rhombohedral Au3Na2CsP2 (No. 166); optB86b-vdW; net magnetization 0.00 Bohr magnetons per atom
Ta3Be2 (P4/mbm); r²SCAN; net magnetization 0.00 Bohr magnetons per atom
Na3AgBr4 (Pm-3m); optB86b-vdW; net magnetization 0.00 Bohr magnetons per atom
monoclinic BiLaSb2O8 (No. 5); r²SCAN; net magnetization 0.00 Bohr magnetons per atom
cubic Cs3Sb; HSE; net magnetization 0.00 Bohr magnetons per atom
tetragonal Zn2Ir5MgB2 (No. 127); r²SCAN; net magnetization 0.00 Bohr magnetons per atom
tetragonal LuCaSe2 (No. 141); r²SCAN; net magnetization 0.00 Bohr magnetons per atom
rhombohedral ordered BaMg1.5Cd0.5 (No. 166); r²SCAN; net magnetization 0.00 Bohr magnetons per atom
SiSeS (I212121); HSE; net magnetization 0.00 Bohr magnetons per atom
HfSeS (R3m); r²SCAN+D4; net magnetization 0.00 Bohr magnetons per atom
orthorhombic AlSiAs (No. 62); HSE06+D3; net magnetization 0.00 Bohr magnetons per atom
orthorhombic Re2P (No. 62); r²SCAN; net magnetization 0.00 Bohr magnetons per atom